compound  space group  system  functional  magnetic moment [μB per atom]
CoPdAg2In  P3m1  (0001) in-plane biaxial strain of +2.4%  PBEsol+SOC  0.39
Ni2AlSi  Fm-3m  same cell size and shape as Ru2AlSi  TM  0.00
NaGaVO4  I-4  -  OFR2  0.14
Cu2SiO4  I-42d  -  LDA+U  0.29